First-principles data

Formula; Space group; Theory; Result
UGa2PbI8; P2/m; r2SCAN+U; "Bader volume averaged over Pb sites 27.6 Å3; Bader volume averaged over Ga sites 25.6 Å3; Bader volume averaged over U sites 22.4 Å3; Bader volume averaged over I sites 52.4 Å3"
Os4Ho5Ge10; P4/mbm; r²SCAN; "Ge 4p orbital occupancy per atom 2.8; mean energy of the filled germanium 4p states measured from the Fermi level -3.33 eV"